Simulation summary

According to r2SCAN+rVV10, Ca2O3H2 (space group #164) has a theoretical E_gap of 4.6 eV.

According to DFT-HSE06, AuRb2Cl (space group #63) has a theoretical E_gap of 0.7 eV.